Relaxed structures from a DFT study of these cases:
- a C dangling bond (backed by three Si) with added O near the interface of SiO2 on the polar faces of 4H-SiC
- a C dangling bond (backed by three Si) near the interface of SiO2 on the polar faces of 4H-SiC

They can include metastable forms and reference structures, such as a clean host or a free molecule. Learned potentials proposed many of the starting structures, and made any amorphous part.

A periodic cell (C91H7O64Si120, charge +3), relaxed in r2SCAN:
282
Lattice="11.0972 0 0 -0.4268 11.089 0 -0.8096 0.6209 25.9901" pbc="T T T"
C 4.087 4.661 0.484
C 4.943 1.633 0.619
C 1.963 2.508 0.555
C 3.164 7.63 0.615
C 10.826 0.099 0.726
C 7.945 1.03 0.718
C 0.989 5.239 0.677
C 6.162 6.87 0.681
C 8.269 9.021 0.682
C 2.303 10.612 0.725
C 9.991 3.02 0.763
C 7.028 3.886 0.761
C 9.189 6.051 0.786
C 0.188 8.266 0.782
C 5.287 9.817 0.759
Si 3.737 2.951 1.23
Si 2.771 5.856 1.164
Si 7.019 10.312 1.248
Si 6.598 2.175 1.341
Si 5.754 5.149 1.279
Si 7.849 7.322 1.335
Si 4.875 8.087 1.314
Si 1.889 8.819 1.328
Si 4.032 11.055 1.345
Si 1.376 0.575 1.407
Si 0.483 3.588 1.447
Si 8.719 4.315 1.377
Si -0.242 6.576 1.439
Si 9.963 9.474 1.358
Si 9.604 1.345 1.487
C 3.611 2.9 3.14
C 2.745 5.842 3.112
C 6.587 2.15 3.225
C 8.73 4.352 3.25
C 5.726 5.112 3.182
C 7.874 7.315 3.22
C 4.873 8.072 3.201
C 1.899 8.811 3.214
C 9.995 9.518 3.241
C 7.025 10.308 3.174
C 4.027 11.037 3.224
C 1.456 0.683 3.25
C 9.591 1.381 3.32
C 0.611 3.599 3.272
C -0.223 6.564 3.279
Si 3.188 1.179 3.844
Si 5.312 3.393 3.838
Si 2.343 4.133 3.817
Si 7.432 5.596 3.849
Si 4.448 6.344 3.815
Si 1.496 7.075 3.844
Si 6.585 8.569 3.825
Si 6.166 0.426 3.851
Si 0.184 1.886 3.933
Si 8.288 2.63 3.886
Si 10.423 4.851 3.9
Si 9.572 7.804 3.882
Si 3.605 9.308 3.853
Si 0.608 10.013 3.876
Si 8.712 10.743 3.89
C 6.165 0.414 5.744
C 3.178 1.173 5.745
C 5.307 3.38 5.734
C 2.337 4.123 5.725
C 7.438 5.594 5.739
C 4.449 6.342 5.718
C 1.491 7.074 5.737
C 6.587 8.563 5.726
C 3.604 9.303 5.748
C 0.193 1.895 5.796
C 8.291 2.63 5.764
C 10.437 4.848 5.769
C 9.582 7.806 5.762
C 0.617 10.031 5.766
C 8.719 10.752 5.771
Si 1.479 0.667 6.403
Si 9.57 1.391 6.389
Si 6.58 2.132 6.374
Si 3.609 2.89 6.384
Si 0.635 3.627 6.384
Si 8.72 4.358 6.373
Si 5.725 5.11 6.358
Si 2.76 5.844 6.379
Si -0.218 6.58 6.371
Si 7.861 7.325 6.359
Si 4.882 8.065 6.366
Si 1.907 8.797 6.385
Si 10.006 9.53 6.396
Si 7.009 10.274 6.391
Si 4.034 11.024 6.384
C 8.727 4.359 8.249
C 5.722 5.114 8.242
C -0.215 6.583 8.245
C 7.859 7.334 8.235
C 1.476 0.672 8.29
C 9.571 1.392 8.261
C 6.576 2.127 8.257
C 3.609 2.887 8.282
C 0.641 3.63 8.262
C 2.756 5.843 8.276
C 4.883 8.066 8.261
C 1.904 8.799 8.275
C 10.008 9.538 8.279
C 7.01 10.281 8.283
C 4.03 11.023 8.282
Si 6.988 3.856 8.842
Si 9.161 6.116 8.831
Si 7.871 0.915 8.923
Si 4.88 1.65 8.945
Si 1.91 2.4 8.932
Si 10.035 3.107 8.861
Si 4.032 4.608 8.923
Si 1.053 5.348 8.919
Si 6.162 6.831 8.892
Si 3.188 7.566 8.921
Si 0.198 8.301 8.906
Si 8.295 9.045 8.908
Si 5.306 9.783 8.925
Si 2.331 10.522 8.92
Si -0.664 11.265 8.915
C 10.05 3.096 10.725
C 6.978 3.851 10.691
C 9.159 6.125 10.679
C 7.874 0.926 10.83
C 1.904 2.414 10.835
C 4.034 4.613 10.828
C 1.049 5.347 10.826
C 6.162 6.834 10.787
C 3.19 7.571 10.825
C 0.19 8.299 10.794
C 8.292 9.049 10.8
C 5.305 9.787 10.827
C 2.324 10.527 10.806
C -0.672 11.279 10.804
C 4.875 1.654 10.871
Si 8.716 4.37 11.117
Si 1.465 0.683 11.428
Si 5.762 5.102 11.406
Si -0.266 6.569 11.418
Si 7.872 7.308 11.406
Si 1.888 8.806 11.438
Si 10.005 9.55 11.416
Si 9.578 1.432 11.479
Si 6.598 2.17 11.472
Si 3.595 2.909 11.522
Si 0.598 3.631 11.482
Si 2.758 5.852 11.476
Si 4.894 8.068 11.483
Si 7.012 10.286 11.459
Si 4.014 11.004 11.497
C 8.751 4.325 12.84
C 1.479 0.678 13.276
C 5.822 5.077 13.278
C -0.285 6.533 13.314
C 7.904 7.266 13.295
C 1.878 8.796 13.306
C 10.018 9.558 13.278
C 7.021 10.278 13.339
C 9.586 1.45 13.445
C 6.621 2.175 13.397
C 0.569 3.627 13.421
C 2.786 5.86 13.375
C 4.922 8.055 13.415
C 4.019 10.978 13.409
C 3.585 2.922 13.475
Si 7.633 5.441 13.829
Si 8.349 2.882 13.916
Si 10.192 4.799 13.884
Si 1.417 7.078 13.929
Si 9.592 7.82 13.88
Si 0.614 10.051 13.916
Si 6.163 0.428 13.995
Si 3.162 1.15 13.991
Si 0.226 1.878 14.026
Si 5.346 3.417 13.995
Si 4.554 6.302 13.954
Si 6.659 8.531 13.994
Si 8.725 10.779 13.962
Si 2.243 4.202 14.078
Si 3.552 9.218 14.064
C 8.71 4.417 15.169
H 1.252 7.152 15.373
O 9.534 7.953 15.502
O 6.048 0.426 15.599
O 2.96 1.025 15.612
O 5.522 3.632 15.613
O 4.806 6.164 15.569
O 6.99 8.566 15.615
O 0.668 10.222 15.553
O 8.732 10.522 15.583
O 0.442 1.67 15.671
O 1.979 4.489 15.678
O 3.323 8.935 15.665
Si 8.485 9.015 16.171
Si 1.535 0.549 16.259
H 8.685 4.46 16.255
Si 5.19 4.917 16.556
H 10.436 1.809 17.147
Si 2.393 5.134 17.128
O 2.441 6.75 17.101
Si 3.084 8.243 17.142
Si 6.231 0.741 17.17
O 7.462 1.778 17.296
O 3.873 4.562 17.416
O 6.279 5.288 17.676
O 8.757 8.972 17.73
O 4.896 1.45 17.765
O 4.552 8.174 17.791
O 6.094 10.395 17.873
O 1.228 11.511 17.851
O 10.021 1.527 17.972
O 2.097 9.115 18.077
O 1.495 4.572 18.343
Si 8.606 2.158 18.381
O 8.724 3.781 18.495
O 8.956 6.488 18.688
Si 5.585 9.061 18.653
Si 8.393 7.986 18.961
Si 1.481 10.326 18.964
O 6.782 8.058 19.062
Si 4.569 2.213 19.165
O 3.005 2.595 19.283
Si 5.897 5.04 19.281
O 5.502 3.482 19.422
Si 8.715 5.081 19.47
Si 1.891 3.689 19.663
O 0.063 10.006 19.651
O 8.144 1.456 19.766
H 4.843 5.932 19.754
O 4.849 9.552 19.99
O 7.251 5.229 20.147
O 0.543 2.977 20.209
O 2.501 10.668 20.193
O 4.976 1.16 20.315
O 9.046 8.585 20.3
O 9.828 4.877 20.616
Si 4.057 10.761 20.682
Si 10.089 9.7 20.818
O 2.444 4.648 20.881
Si 8.674 1.177 21.26
Si -0.511 3.607 21.279
O 9.266 11.003 21.31
O 9.511 2.495 21.715
O 1.067 6.717 21.738
O -0.234 9.044 22.091
O 7.369 0.92 22.208
Si 1.649 5.256 22.156
O 4.518 10.658 22.24
O 0.399 4.245 22.489
Si 0.199 7.645 22.732
Si 5.64 11.516 23.045
O 9.979 6.785 23.191
O 2.53 5.535 23.499
O 5.271 1.585 23.822
O 8.825 4.449 24.097
O 1.122 7.901 24.056
O 4.116 3.705 24.212
O 2.675 1.549 24.311
O 9.676 1.976 24.263
O 5.1 5.982 24.299
O 3.93 8.166 24.263
O 6.687 8.228 24.264
O 2.381 10.099 24.339
O 8.731 10.315 24.321
O 6.172 10.653 24.306
O 0 11.252 24.301
Si 9.582 5.863 24.432
Si 3.687 5.184 24.562
Si 4.102 2.203 24.701
Si 2.432 8.542 24.74
Si 5.324 7.507 24.792
Si 7.316 9.653 24.806
Si 1.502 11.326 24.848
Si 9.619 11.597 24.826
Si 8.775 3.094 25.006
O 7.413 2.144 25.331
O 0.93 3.224 25.334
O -0.091 5.669 25.296
O 8.57 6.761 25.343
H 6.248 4.494 25.656
H -0.647 8.833 25.677
H 4.45 10.447 25.656

A periodic cell (C91H7O64Si120, charge +1, net moment 2 μB), relaxed in HSE06:
282
Lattice="11.0972 0 0 -0.4268 11.089 0 -0.8096 0.6209 25.9901" pbc="T T T"
C 4.058 4.635 0.507
C 4.936 1.626 0.645
C 3.163 7.614 0.634
C 7.959 1.041 0.741
C 1.869 2.408 0.672
C 0.967 5.296 0.718
C 6.152 6.861 0.706
C 8.266 9.026 0.703
C 2.321 10.565 0.75
C 10.843 0.109 0.762
C 10.007 3.038 0.798
C 7.027 3.885 0.786
C 9.18 6.063 0.806
C 0.18 8.285 0.806
C 5.299 9.812 0.779
Si 2.75 5.851 1.19
Si 3.737 2.93 1.272
Si 5.744 5.136 1.305
Si 4.872 8.081 1.336
Si 1.892 8.804 1.349
Si 7.027 10.319 1.277
Si 1.427 0.559 1.421
Si 6.605 2.172 1.37
Si 8.724 4.322 1.402
Si 7.848 7.319 1.356
Si 9.968 9.485 1.381
Si 4.037 11.037 1.37
Si 9.622 1.356 1.514
Si 0.52 3.641 1.452
Si -0.24 6.589 1.451
C 2.745 5.84 3.129
C 6.588 2.149 3.245
C 3.608 2.894 3.16
C 5.722 5.109 3.199
C 7.871 7.317 3.235
C 4.872 8.07 3.217
C 1.901 8.805 3.232
C 7.028 10.31 3.192
C 4.031 11.033 3.241
C 1.465 0.675 3.263
C 9.596 1.383 3.34
C 0.615 3.604 3.285
C 8.73 4.354 3.268
C -0.227 6.569 3.296
C 9.994 9.519 3.258
Si 2.34 4.133 3.838
Si 4.445 6.342 3.832
Si 6.586 8.569 3.842
Si 6.168 0.423 3.871
Si 3.188 1.169 3.867
Si 0.195 1.888 3.94
Si 8.293 2.631 3.903
Si 5.315 3.389 3.857
Si 10.428 4.852 3.914
Si 7.432 5.595 3.865
Si 1.492 7.071 3.861
Si 9.572 7.803 3.898
Si 3.604 9.302 3.872
Si 0.61 10.011 3.891
Si 8.717 10.744 3.909
C 5.307 3.378 5.744
C 2.341 4.123 5.734
C 7.438 5.594 5.747
C 4.449 6.342 5.727
C 1.49 7.072 5.747
C 6.586 8.563 5.734
C 6.166 0.414 5.754
C 3.18 1.171 5.757
C 0.197 1.894 5.799
C 8.293 2.629 5.773
C 10.439 4.847 5.777
C 9.581 7.806 5.771
C 3.604 9.302 5.758
C 0.618 10.029 5.774
C 8.719 10.751 5.78
Si 1.479 0.666 6.412
Si 9.573 1.391 6.395
Si 6.581 2.133 6.385
Si 3.609 2.89 6.396
Si 0.637 3.627 6.391
Si 8.721 4.359 6.383
Si 5.725 5.111 6.367
Si 2.76 5.844 6.39
Si -0.219 6.579 6.38
Si 7.86 7.327 6.369
Si 4.882 8.066 6.377
Si 1.906 8.796 6.396
Si 10.005 9.53 6.407
Si 7.01 10.274 6.403
Si 4.034 11.023 6.397
C 8.728 4.357 8.25
C 5.723 5.111 8.241
C -0.214 6.582 8.246
C 7.859 7.333 8.236
C 1.477 0.67 8.291
C 9.574 1.39 8.257
C 6.577 2.126 8.258
C 3.611 2.885 8.284
C 0.643 3.628 8.258
C 2.757 5.841 8.278
C 4.884 8.064 8.263
C 1.905 8.797 8.277
C 10.009 9.535 8.281
C 7.011 10.279 8.286
C 4.032 11.021 8.285
Si 6.988 3.857 8.839
Si 9.16 6.116 8.829
Si 7.871 0.917 8.921
Si 4.88 1.651 8.946
Si 1.908 2.401 8.93
Si 10.038 3.105 8.854
Si 4.031 4.608 8.922
Si 1.051 5.346 8.916
Si 6.161 6.831 8.892
Si 3.187 7.566 8.92
Si 0.196 8.301 8.906
Si 8.294 9.046 8.908
Si 5.306 9.783 8.926
Si 2.33 10.522 8.92
Si -0.667 11.266 8.913
C 10.051 3.093 10.707
C 6.981 3.847 10.683
C 9.161 6.121 10.67
C 7.876 0.923 10.823
C 1.906 2.41 10.828
C 4.036 4.609 10.821
C 1.05 5.342 10.818
C 6.164 6.83 10.782
C 3.191 7.567 10.818
C 0.193 8.295 10.789
C 8.294 9.045 10.795
C 5.307 9.784 10.823
C 2.326 10.524 10.801
C -0.67 11.274 10.797
C 4.878 1.65 10.866
Si 8.731 4.354 11.093
Si 1.471 0.675 11.41
Si 5.77 5.092 11.39
Si -0.259 6.56 11.4
Si 7.88 7.298 11.389
Si 1.895 8.799 11.421
Si 10.012 9.542 11.397
Si 7.018 10.28 11.441
Si 9.585 1.426 11.457
Si 6.604 2.164 11.454
Si 3.599 2.901 11.504
Si 0.602 3.621 11.46
Si 2.763 5.843 11.456
Si 4.9 8.06 11.466
Si 4.02 10.998 11.483
C 8.738 4.337 12.813
C 1.475 0.677 13.262
C 5.817 5.08 13.264
C -0.286 6.53 13.295
C 7.9 7.267 13.279
C 1.877 8.795 13.291
C 10.016 9.557 13.261
C 7.019 10.279 13.325
C 9.582 1.452 13.426
C 6.62 2.177 13.379
C 0.563 3.625 13.406
C 2.784 5.858 13.354
C 4.919 8.055 13.401
C 4.019 10.979 13.4
C 3.581 2.921 13.458
Si 10.192 4.791 13.844
Si 7.637 5.435 13.79
Si 9.595 7.813 13.844
Si 8.355 2.881 13.873
Si 4.555 6.297 13.919
Si 1.42 7.07 13.894
Si 0.617 10.045 13.883
Si 8.728 10.774 13.927
Si 6.168 0.429 13.965
Si 3.16 1.146 13.961
Si 0.224 1.872 13.991
Si 5.348 3.414 13.959
Si 2.245 4.197 14.04
Si 6.664 8.525 13.959
Si 3.555 9.214 14.033
C 8.718 4.406 15.129
H 1.261 7.141 15.341
O 4.795 6.162 15.545
O 9.539 7.943 15.472
O 0.669 10.214 15.525
O 6.061 0.442 15.58
O 2.952 1.026 15.588
O 0.429 1.657 15.648
O 5.513 3.63 15.586
O 6.993 8.562 15.586
O 3.329 8.937 15.648
O 8.736 10.512 15.554
O 1.99 4.487 15.653
Si 8.488 9.003 16.123
Si 1.529 0.543 16.216
H 8.701 4.447 16.214
Si 5.185 4.915 16.515
Si 6.22 0.751 17.143
H 10.405 1.776 17.076
Si 2.4 5.138 17.088
O 2.445 6.752 17.083
Si 3.079 8.247 17.11
O 7.453 1.776 17.314
O 3.878 4.571 17.397
O 6.269 5.279 17.648
O 4.89 1.467 17.742
O 8.752 8.952 17.689
O 4.532 8.194 17.799
O 1.223 11.494 17.816
O 10.024 1.558 17.936
O 6.065 10.411 17.865
O 2.081 9.098 18.058
O 1.508 4.593 18.321
Si 8.611 2.162 18.37
O 8.712 3.784 18.5
Si 5.577 9.075 18.642
O 8.947 6.486 18.7
Si 8.388 7.991 18.93
Si 1.483 10.321 18.93
O 6.78 8.077 19.044
Si 4.555 2.223 19.138
Si 5.875 5.044 19.243
O 2.993 2.607 19.272
O 5.48 3.492 19.414
Si 8.691 5.079 19.472
Si 1.889 3.712 19.639
H 4.827 5.943 19.715
O 0.079 10.015 19.657
O 8.185 1.461 19.767
O 4.872 9.563 19.999
O 7.219 5.235 20.125
O 0.535 3.011 20.181
O 2.516 10.663 20.154
O 4.964 1.171 20.286
O 9.051 8.595 20.26
O 9.785 4.857 20.634
Si 4.062 10.774 20.664
Si -1 9.689 20.807
O 2.441 4.659 20.867
Si 8.692 1.167 21.26
Si -0.511 3.605 21.273
O 9.265 10.982 21.309
O 9.549 2.466 21.727
O 1.057 6.702 21.755
O -0.243 9.014 22.077
O 7.374 0.927 22.194
Si 1.655 5.247 22.157
O 4.517 10.699 22.224
O 0.411 4.229 22.475
Si 0.188 7.628 22.75
Si 5.647 11.532 23.043
O 9.965 6.782 23.213
O 2.537 5.507 23.498
O 5.293 1.601 23.834
O 8.826 4.458 24.133
O 1.123 7.889 24.058
O 4.1 3.691 24.239
O 2.708 1.505 24.332
O 9.699 1.997 24.311
O 5.085 5.974 24.331
O 3.92 8.148 24.285
O 6.666 8.24 24.296
O 2.365 10.073 24.346
O 6.176 10.655 24.288
O 0.003 11.261 24.337
O 8.724 10.342 24.359
Si 9.579 5.879 24.478
Si 3.676 5.17 24.59
Si 4.115 2.189 24.73
Si 5.313 7.502 24.826
Si 2.423 8.524 24.767
Si 7.309 9.665 24.834
Si 1.509 11.303 24.883
Si 9.627 11.613 24.875
Si 8.784 3.111 25.052
O -0.114 5.689 25.319
O 7.431 2.155 25.369
O 0.959 3.105 25.421
O 8.542 6.761 25.368
H 6.247 4.493 25.682
H -0.652 8.853 25.702
H 4.461 10.442 25.676

A periodic cell (C91H7O64Si120, charge +1), relaxed in HSE06:
282
Lattice="11.0972 0 0 -0.4268 11.089 0 -0.8096 0.6209 25.9901" pbc="T T T"
C 4.077 4.656 0.503
C 4.958 1.63 0.646
C 2.027 2.34 0.611
C 3.156 7.626 0.635
C 7.952 1.04 0.742
C 0.978 5.266 0.709
C 6.155 6.868 0.705
C 8.262 9.025 0.703
C 10.825 0.099 0.755
C 9.996 3.021 0.787
C 7.027 3.887 0.784
C 9.184 6.06 0.803
C 0.183 8.279 0.806
C 5.29 9.817 0.779
C 2.305 10.599 0.758
Si 2.763 5.853 1.188
Si 3.735 2.943 1.258
Si 5.745 5.144 1.301
Si 4.87 8.086 1.337
Si 7.021 10.319 1.276
Si 1.384 0.617 1.422
Si 6.606 2.172 1.371
Si 8.713 4.325 1.402
Si 7.847 7.322 1.356
Si 1.888 8.825 1.353
Si 9.963 9.482 1.38
Si 4.033 11.052 1.37
Si 9.611 1.339 1.512
Si 0.441 3.666 1.471
Si -0.24 6.588 1.456
C 2.747 5.84 3.126
C 6.591 2.15 3.247
C 3.623 2.898 3.165
C 5.726 5.111 3.198
C 7.873 7.316 3.235
C 4.872 8.071 3.217
C 1.9 8.807 3.233
C 7.027 10.309 3.191
C 4.031 11.036 3.242
C 1.459 0.669 3.274
C 9.595 1.38 3.339
C 0.625 3.589 3.277
C 8.733 4.352 3.267
C -0.224 6.565 3.296
C 9.995 9.516 3.258
Si 2.357 4.129 3.832
Si 4.449 6.343 3.832
Si 6.586 8.569 3.841
Si 6.168 0.425 3.871
Si 3.187 1.174 3.864
Si 0.193 1.873 3.947
Si 8.292 2.626 3.904
Si 5.316 3.389 3.86
Si 10.424 4.854 3.915
Si 7.432 5.596 3.865
Si 1.498 7.072 3.86
Si 9.572 7.803 3.899
Si 3.605 9.306 3.872
Si 0.611 10.014 3.895
Si 8.716 10.74 3.909
C 5.311 3.379 5.748
C 2.341 4.121 5.73
C 7.441 5.592 5.747
C 4.451 6.34 5.727
C 1.493 7.071 5.745
C 6.587 8.562 5.734
C 6.167 0.413 5.755
C 3.181 1.171 5.757
C 0.197 1.893 5.802
C 8.295 2.628 5.774
C 10.443 4.843 5.774
C 9.583 7.803 5.771
C 3.605 9.302 5.758
C 0.618 10.026 5.777
C 8.72 10.749 5.781
Si 1.481 0.664 6.413
Si 9.573 1.389 6.398
Si 6.582 2.133 6.387
Si 3.612 2.889 6.395
Si 0.641 3.624 6.392
Si 8.722 4.356 6.383
Si 5.727 5.11 6.369
Si 2.762 5.842 6.389
Si -0.216 6.579 6.379
Si 7.861 7.325 6.369
Si 4.883 8.065 6.376
Si 1.907 8.796 6.397
Si 10.007 9.528 6.408
Si 7.011 10.273 6.404
Si 4.035 11.023 6.397
C 8.731 4.356 8.249
C 5.725 5.111 8.242
C -0.212 6.58 8.245
C 7.86 7.332 8.236
C 1.479 0.668 8.292
C 9.575 1.388 8.259
C 6.58 2.124 8.26
C 3.612 2.884 8.284
C 0.645 3.626 8.258
C 2.758 5.839 8.277
C 4.885 8.063 8.263
C 1.906 8.795 8.278
C 10.01 9.533 8.283
C 7.012 10.278 8.286
C 4.033 11.02 8.285
Si 6.99 3.856 8.84
Si 9.161 6.114 8.829
Si 7.872 0.916 8.923
Si 4.881 1.65 8.946
Si 1.91 2.399 8.931
Si 10.04 3.103 8.854
Si 4.033 4.607 8.922
Si 1.053 5.345 8.917
Si 6.163 6.831 8.893
Si 3.188 7.564 8.92
Si 0.197 8.299 8.906
Si 8.295 9.045 8.908
Si 5.307 9.782 8.926
Si 2.331 10.521 8.921
Si -0.665 11.264 8.914
C 10.053 3.092 10.708
C 6.982 3.846 10.683
C 9.162 6.12 10.67
C 7.878 0.921 10.824
C 1.907 2.408 10.828
C 4.038 4.607 10.82
C 1.052 5.341 10.817
C 6.165 6.829 10.782
C 3.193 7.566 10.818
C 0.194 8.293 10.789
C 8.295 9.044 10.795
C 5.308 9.783 10.823
C 2.327 10.522 10.801
C -0.669 11.273 10.797
C 4.879 1.649 10.866
Si 8.732 4.353 11.094
Si 1.472 0.674 11.41
Si 5.771 5.091 11.39
Si -0.258 6.559 11.4
Si 7.882 7.297 11.39
Si 1.897 8.797 11.421
Si 10.013 9.541 11.397
Si 7.019 10.278 11.442
Si 9.586 1.424 11.458
Si 6.605 2.163 11.454
Si 3.601 2.9 11.504
Si 0.603 3.62 11.461
Si 2.764 5.842 11.456
Si 4.901 8.059 11.466
Si 4.021 10.996 11.483
C 8.739 4.336 12.814
C 1.476 0.676 13.262
C 5.818 5.079 13.264
C -0.285 6.529 13.295
C 7.901 7.266 13.28
C 1.878 8.794 13.29
C 10.017 9.556 13.261
C 7.02 10.278 13.325
C 9.583 1.451 13.426
C 6.621 2.176 13.379
C 0.563 3.624 13.406
C 2.785 5.857 13.354
C 4.92 8.053 13.402
C 4.019 10.978 13.399
C 3.582 2.92 13.458
Si 10.193 4.79 13.844
Si 7.638 5.434 13.791
Si 9.596 7.812 13.844
Si 8.356 2.879 13.874
Si 4.556 6.296 13.92
Si 1.421 7.069 13.894
Si 0.618 10.044 13.883
Si 8.729 10.773 13.927
Si 6.169 0.427 13.965
Si 3.162 1.145 13.961
Si 0.225 1.871 13.992
Si 5.349 3.413 13.959
Si 2.246 4.195 14.04
Si 6.665 8.524 13.959
Si 3.555 9.212 14.033
C 8.719 4.405 15.13
H 1.261 7.14 15.34
O 4.796 6.16 15.545
O 9.54 7.943 15.472
O 0.671 10.213 15.525
O 6.058 0.441 15.579
O 2.953 1.025 15.588
O 0.43 1.656 15.649
O 5.513 3.629 15.586
O 6.994 8.56 15.586
O 3.327 8.936 15.647
O 8.736 10.512 15.554
O 1.991 4.485 15.652
Si 8.489 9.003 16.122
Si 1.53 0.541 16.216
H 8.702 4.446 16.215
Si 5.185 4.913 16.515
Si 6.221 0.748 17.142
H 10.405 1.773 17.079
Si 2.4 5.136 17.088
O 2.443 6.75 17.082
Si 3.077 8.245 17.109
O 7.453 1.774 17.31
O 3.878 4.569 17.397
O 6.269 5.277 17.649
O 4.891 1.461 17.746
O 8.753 8.951 17.689
O 4.531 8.19 17.794
O 1.224 11.492 17.816
O 10.022 1.552 17.937
O 6.068 10.406 17.86
O 2.08 9.096 18.058
O 1.507 4.59 18.319
Si 8.609 2.159 18.368
O 8.712 3.78 18.497
Si 5.577 9.071 18.636
O 8.946 6.483 18.695
Si 8.388 7.988 18.928
Si 1.481 10.319 18.931
O 6.779 8.073 19.04
Si 4.556 2.219 19.14
Si 5.876 5.04 19.243
O 2.994 2.606 19.271
O 5.482 3.487 19.415
Si 8.692 5.076 19.468
Si 1.89 3.711 19.638
H 4.828 5.938 19.718
O 0.075 10.016 19.656
O 8.178 1.458 19.763
O 4.869 9.56 19.99
O 7.222 5.231 20.124
O 0.536 3.008 20.178
O 2.514 10.658 20.155
O 4.96 1.168 20.291
O 9.05 8.592 20.259
O 9.788 4.859 20.628
Si 4.06 10.768 20.662
Si 10.092 9.689 20.805
O 2.44 4.659 20.865
Si 8.685 1.168 21.258
Si -0.511 3.605 21.268
O 9.257 10.98 21.308
O 9.544 2.468 21.716
O 1.06 6.703 21.757
O -0.246 9.015 22.075
O 7.366 0.931 22.193
Si 1.656 5.245 22.157
O 4.521 10.682 22.22
O 0.409 4.23 22.47
Si 0.193 7.633 22.748
Si 5.64 11.528 23.041
O 9.974 6.782 23.216
O 2.541 5.506 23.494
O 5.264 1.583 23.827
O 8.83 4.451 24.13
O 1.129 7.907 24.054
O 4.129 3.702 24.243
O 9.655 1.97 24.283
O 5.083 5.99 24.32
O 3.92 8.171 24.288
O 6.666 8.242 24.291
O 6.181 10.661 24.29
O -0.002 11.269 24.336
O 2.677 1.551 24.354
O 2.365 10.102 24.361
O 8.73 10.321 24.356
Si 9.576 5.874 24.472
Si 3.679 5.176 24.589
Si 4.11 2.2 24.735
Si 5.311 7.512 24.824
Si 2.424 8.548 24.769
Si 7.309 9.663 24.832
Si 1.499 11.329 24.892
Si 9.617 11.605 24.869
Si 8.773 3.095 25.035
O -0.114 5.697 25.323
O 7.409 2.162 25.369
O 0.887 3.247 25.447
O 8.539 6.752 25.365
H 6.245 4.494 25.68
H -0.648 8.847 25.702
H 4.456 10.448 25.677
